HSEsol gives a (100)-oriented K2CuVS4 surface [Fddd] (4.0 Å film) a magnetic moment of 0.25 μB per atom.
LDA predicts that a (11-20)-oriented CrAlF6 surface [R-3] (9.9 Å film) has a magnetic moment of 0.38 μB per atom.
HSE predicts that L12 MnPt3 [Pm-3m] has a magnetic moment of 1.25 μB per atom. In the lab, it shows a saturation moment per atom of 1.03 μB (Cu3Au type, 77 K).
SCAN+rVV10 gives a (10-10)-cut slab of FeB2 (about 10 Å thick, with Mn for the outermost Fe) (remark: doubtful) a magnetic moment of 0.14 μB per atom.
r²SCAN gives IrNi6Ag5 [Immm] a magnetic moment of 0.36 μB per atom.
WC gives Ni7Li3Cu2 [Pmm2] a magnetic moment of 0.21 μB per atom.
HSE predicts that a (100)-oriented Tl2MnSnTe4 surface [I-42m] (4.2 Å film) (remark: not the ground state) has a magnetic moment of 0.62 μB per atom.
LDA predicts that a free-standing 2D crystal of V2Sn2S3Se5 [Cm] (1 layer) has a magnetic moment of 0.00 μB per atom.
PBEsol+SOC predicts that Fe2CoAl [F-43m] has a magnetic moment of 1.21 μB per atom.
r2SCAN+rVV10 gives a sheet of FeGeOSe [Pca21] (1 layer) (remark: not the ground state) a magnetic moment of 1.00 μB per atom.
GGA-PBEsol gives CoNi3Cu3 [R3m] a magnetic moment of 0.47 μB per atom.
GGA-PBEsol gives TaVMo2S6Se2 [Pm] a magnetic moment of 0.07 μB per atom.